Calculated properties

## GaN (space group P6_3mc), lattice N atom given an initial recoil energy, wurtzite, PKA bonded to 4 Ga, 192-atom supercell at 0 K, launched toward a bonded neighbor about 3° off that bond axis, 3° from the direction to a bonded neighbor, 71° from the c axis, impact parameter 0.1 Å with the Ga atom 1.9 Å ahead, single trajectory at a PKA energy of 29.7 eV
r2SCAN molecular dynamics results
time of maximum E_pot: 5.8 fs
displacement of the primary knock-on atom from its lattice site at maximum potential energy: 0.88 Å
d_min(Ga–Ga) reached in the cell: 2.14 Å
Ga–N distance of closest approach in the simulation cell: 1.12 Å
d_min(N–N) reached in the cell: 1.35 Å